With HSE06, we obtain for Cu2MgSiSeS3 in Pmn21 (temperature: 300) a lattice thermal conductivity in its best direction at 300 K by the Boltzmann equation in HSE06 of 4.03 W/(m K), a mean lattice thermal conductivity with one isotope of each element at 300 K by the Boltzmann equation in HSE06 of 3.53 W/(m K), a share of the heat-carrying phonons' scattering that is by four-phonon collisions in HSE06 at 300 K of 12.6 %, a free path beyond which half of the heat is carried at 300 K by the Boltzmann equation in HSE06 of 124.6 nm, a lattice thermal conductivity along a at 300 K by the Boltzmann equation in HSE06 of 4.03 W/(m K) and a lattice thermal conductivity along b at 300 K by the Boltzmann equation in HSE06 of 2.84 W/(m K).